- YInAs2O8 (space group I-4m2), evaluated at temperature T = 300 K: r²SCAN lattice thermal conductivity 5.6 W/(m K), isotopically pure lattice thermal conductivity 5.6 W/(m K), lattice thermal conductivity in 100 nm grains 4.2 W/(m K), lattice thermal diffusivity 2.3 mm²/s, isochoric heat capacity 2.42 MJ/(m³ K), heat capacity weighted anharmonic linewidth percent of frequency 2.2
- In7AlSb8 (space group F-43m), at 600 K: r2SCAN+rVV10 lattice thermal conductivity 4.7 W/(m K), isotopically pure lattice thermal conductivity 4.7 W/(m K), lattice thermal conductivity in 100 nm grains 2.3 W/(m K), lattice thermal diffusivity 3.9 mm²/s, isochoric heat capacity 1.21 MJ/(m³ K), heat capacity weighted anharmonic linewidth percent of frequency 2.2